First-principles data

formula; space group; case; theory; result
Y2SiSe; P4/mmm, tetragonal; lattice parameters set to Sc2SiSe values; optB88-vdW; "near-Fermi-level density of states (DOS, window half-width ≈ 0.2 eV) 0.208 states/eV per atom; mean Fermi velocity ⟨vF⟩ 5.846 10⁵ m/s"
CaPd2AsP3; Imm2, orthorhombic; -; r2SCAN meta-GGA; average distance between As and its 4 nearest neighbours 2.401 Å